Simulation summary

We ran DFT-PBEsol on InPt6Sn (P4/mmm) and found that its bulk modulus B0 is 230 GPa.